Simulation summary

Compound	Case	Theory	Remark	Migration barrier of the pair of substitutional Al and a vacancy on Cu sites (along [-101]) [eV]	Migration barrier of the pair of substitutional Al and a vacancy on Cu sites (along [1-21]) [eV]
Al diffusion along the coincidence interface of Cu(111) with Al-terminated wurtzite AlN(0001)	13:9 surface unit cells, twist angle 13.9°, in-plane strain in AlN of -2.2% and -2.2%	GGA-PBEsol	the same calculation in r2SCAN missed its lab check; an idealized interface	0.71	0.71